Crystal & Space group & Case & Theory & Volume that one added S atom takes up [Å³] & Change of the cell's net moment with one S atom added [μB] \\
\hline
Cu2 Sn1 Zr1 & P63/mmc, No. 194 & interstitial S & r²SCAN & 24.8 & 0.00 \\
γ-Ni31Si12 & - & interstitial S & r²SCAN & 20.2 & 0.00 \\